| Formula | Symmetry | Functional | Result |
|---|---|---|---|
| Sc6Se5S | C2/m | r2SCAN | S-site V_zz 0.12 ×10²¹ V/m²; electric field gradient asymmetry η at the sulfur nucleus 0.33; S NQCC (absolute value) 0.204 MHz; S NQR frequency ν_NQR (highest line) 0.104 MHz |
| CuMnSn2Te5 | Cmc21 | r²SCAN+rVV10 | Cu-site V_zz -0.72 ×10²¹ V/m²; electric field gradient asymmetry η at the copper nucleus 0.36; Cu NQCC (absolute value) 3.83 MHz; Cu NQR frequency ν_NQR (highest line) 1.95 MHz; Mn-site V_zz 1.58 ×10²¹ V/m²; electric field gradient asymmetry η at the manganese nucleus 0.16 |
| La3Ni8Ag | R3m | r2SCAN | Ag-site V_zz -0.73 ×10²¹ V/m²; electric field gradient asymmetry η at the silver nucleus 0.00 |
| BaSr5 | C2/m | r2SCAN | Ba-site V_zz -0.65 ×10²¹ V/m²; electric field gradient asymmetry η at the barium nucleus 0.34; Ba NQCC (absolute value) 3.73 MHz; Ba NQR frequency ν_NQR (highest line) 1.90 MHz |
| FeCoPd3 | P2_1/m | r2SCAN | Fe-site V_zz 0.66 ×10²¹ V/m²; electric field gradient asymmetry η at the iron nucleus 0.09; Co-site V_zz -0.88 ×10²¹ V/m²; electric field gradient asymmetry η at the cobalt nucleus 0.65; Co NQCC (absolute value) 8.91 MHz; Co NQR frequency ν_NQR (highest line) 1.82 MHz |
| YFe2BC | Cmcm | r2SCAN | Y-site V_zz 6.40 ×10²¹ V/m²; electric field gradient asymmetry η at the yttrium nucleus 0.02; Fe-site V_zz 2.97 ×10²¹ V/m²; electric field gradient asymmetry η at the iron nucleus 0.48; B-site V_zz 0.81 ×10²¹ V/m²; electric field gradient asymmetry η at the boron nucleus 0.15 |
| Ni3Sn | Pmmn | r2SCAN | Sn-site V_zz -1.71 ×10²¹ V/m²; electric field gradient asymmetry η at the tin nucleus 0.32 |
| CrFe14Zn | Cmmm | r2SCAN | Cr-site V_zz 1.36 ×10²¹ V/m²; electric field gradient asymmetry η at the chromium nucleus 0.84; Cr NQCC (absolute value) 4.93 MHz; Cr NQR frequency ν_NQR (highest line) 2.74 MHz; Zn-site V_zz 2.39 ×10²¹ V/m²; electric field gradient asymmetry η at the zinc nucleus 0.20 |
| Tb3ReB7 | Cmcm | r2SCAN | Re-site V_zz -8.44 ×10²¹ V/m²; electric field gradient asymmetry η at the rhenium nucleus 0.27; Re NQCC (absolute value) 396 MHz; Re NQR frequency ν_NQR (highest line) 117 MHz |
| PbCuPdF6 | C2 | r²SCAN+U | Pb-site V_zz 16.6 ×10²¹ V/m²; electric field gradient asymmetry η at the lead nucleus 0.04; Cu-site V_zz -23.4 ×10²¹ V/m²; electric field gradient asymmetry η at the copper nucleus 0.03; Cu NQCC (absolute value) 124 MHz; Cu NQR frequency ν_NQR (highest line) 62.3 MHz |
| TiV4Al | Cmmm | r2SCAN | Ti-site V_zz -4.60 ×10²¹ V/m²; electric field gradient asymmetry η at the titanium nucleus 0.40; Ti NQCC (absolute value) 27.5 MHz; Ti NQR frequency ν_NQR (highest line) 5.79 MHz; Al-site V_zz -0.42 ×10²¹ V/m²; electric field gradient asymmetry η at the aluminum nucleus 0.11 |
| LaMoN3 | P2_1/m | r2SCAN | La-site V_zz -14.2 ×10²¹ V/m²; electric field gradient asymmetry η at the lanthanum nucleus 0.95; La NQCC (absolute value) 70.6 MHz; La NQR frequency ν_NQR (highest line) 13.7 MHz; Mo-site V_zz -7.69 ×10²¹ V/m²; electric field gradient asymmetry η at the molybdenum nucleus 0.20 |
| Co3CrO8 | C2/m | r²SCAN+U+rVV10 | Cr-site V_zz 9.65 ×10²¹ V/m²; electric field gradient asymmetry η at the chromium nucleus 0.97; Cr NQCC (absolute value) 35.0 MHz; Cr NQR frequency ν_NQR (highest line) 20.1 MHz |
| Hf3TaC4 | Cmmm | r2SCAN | Ta-site V_zz -4.95 ×10²¹ V/m²; electric field gradient asymmetry η at the tantalum nucleus 0.98; Ta NQCC (absolute value) 379 MHz; Ta NQR frequency ν_NQR (highest line) 72.9 MHz |
| Na2Nb3F9 | C2/m | r2SCAN | Na-site V_zz -1.89 ×10²¹ V/m²; electric field gradient asymmetry η at the sodium nucleus 0.30; Na NQCC (absolute value) 4.76 MHz; Na NQR frequency ν_NQR (highest line) 2.42 MHz |
| Ti8PdSi2Bi4 | I-42m | r2SCAN | Ti-site V_zz -1.91 ×10²¹ V/m²; electric field gradient asymmetry η at the titanium nucleus 0.88; Ti NQCC (absolute value) 11.4 MHz; Ti NQR frequency ν_NQR (highest line) 2.24 MHz; Pd-site V_zz -0.15 ×10²¹ V/m²; electric field gradient asymmetry η at the palladium nucleus 0.00 |